DFT results

An In atom (bonded to 5 O; to 6 O without the defect; 2.37 Å from the defect) at an O vacancy holding one H (charge +1; as H on metal; the missing O was bonded to 4 In; nearest metals In at 2.0 Å, In at 2.1 Å, In at 2.4 Å, In at 2.4 Å and In at 3.7 Å) in amorphous In2O3 was studied in r²SCAN (remark: such values missed their lab check, which had only other elements; a learned potential made the glass), where its quadrupole coupling C_Q of ¹¹⁵In equals -123 MHz and its field-gradient asymmetry η equals 0.73.
An In atom (bonded to 5 O at 2.10 to 2.52 Å) in underdense amorphous InGaZnO4 of density 4.75 g/cm³ (defect-free, melt-quenched sample 1) was studied in HSE06 on r2SCAN geometries (remark: such values missed their lab check, which had only other elements; a learned potential made the glass; the sign means little, as η is near 1), where its quadrupole coupling C_Q of ¹¹⁵In equals -134 MHz.
An In atom (neighbours O at 2.06, 2.12, 2.14, 2.14 and 2.17 Å; nearest metal Ga at 2.87 Å; 2.61 Å from the defect) at interstitial H (charge +1; as a hydroxyl; nearest metals Zn at 2.5 Å, In at 2.6 Å, In at 2.9 Å, In at 3.1 Å and Ga at 3.2 Å) in amorphous In-Ga-Zn oxide (In:Ga:Zn = 4:2:3) was studied in HSE06 on r2SCAN geometries (remark: such values missed their lab check, which had only other elements; a learned potential made the glass), where its quadrupole coupling C_Q of ¹¹⁵In equals 290 MHz and its field-gradient asymmetry η equals 0.54.
Within r2SCAN with semicore states, an In atom (bonded to 5 O at 2.05 to 2.17 Å) in amorphous In-Ga-Zn-O (In:Ga:Zn = 10:1:1) (defect-free, melt-quenched sample 3) (remark: such values missed their lab check, which had only other elements; a learned potential made the glass) is found to have a quadrupole coupling C_Q of ¹¹⁵In of 316 MHz.
An In atom (bonded to 5 O; 3.61 Å from the defect) at interstitial H (charge +1; as a hydroxyl; nearest metals Zn at 2.7 Å, In at 2.7 Å, In at 2.9 Å, Zn at 3.0 Å and In at 3.2 Å) in amorphous In-Zn oxide (In:Zn = 2:1) was studied in LAK on r2SCAN geometries (remark: such values missed their lab check, which had only other elements; a learned potential made the glass), where its quadrupole coupling C_Q of ¹¹⁵In equals -160 MHz.
Within r²SCAN, an In atom (bonded to 6 O at 2.07 to 2.54 Å) in amorphous In-Ga-Zn-O (In:Ga:Zn = 2:1:1) (defect-free, melt-quenched sample 3) (remark: such values missed their lab check, which had only other elements; a learned potential made the glass) is found to have a quadrupole coupling C_Q of ¹¹⁵In of -302 MHz and a field-gradient asymmetry η of 0.69.
An In atom (neighbours O at 2.11, 2.14, 2.18, 2.22, 2.23 and 2.30 Å; nearest metal Zn at 3.13 Å; 2.89 Å from the defect) at interstitial H (charge +1; as a hydroxyl; nearest metals Ga at 2.3 Å, Zn at 2.5 Å, In at 2.6 Å, In at 2.9 Å and Ga at 2.9 Å) in amorphous In-Ga-Zn-O (In:Ga:Zn = 1:3:6) was studied in LAK on r2SCAN geometries (remark: such values missed their lab check, which had only other elements; a learned potential made the glass), where its quadrupole coupling C_Q of ¹¹⁵In equals -185 MHz and its field-gradient asymmetry η equals 0.36.
An In atom (bonded to 6 O at 2.07 to 2.22 Å) in amorphous In-Ga-Zn-O (In:Ga:Zn = 1:1:2) (defect-free, melt-quenched sample 6) was studied in r2SCAN with semicore states (remark: such values missed their lab check, which had only other elements; a learned potential made the glass), where its quadrupole coupling C_Q of ¹¹⁵In equals 67 MHz.